PBEsol predicts that LuCu4 [I4/m] has a bulk modulus of 117 GPa.
PET-MAD-S 1.6 (machine-learned potential) predicts that Mg2AgAlS4 [Ama2] has a bulk modulus of 63 GPa.
r2SCAN predicts that ZrFe2Sb [P63/mmc] (remark: not the ground state) has a bulk modulus of 117 GPa.
EAM (force field) predicts that Fe2Co3Pd4 [C2/m] has a bulk modulus of 184 GPa.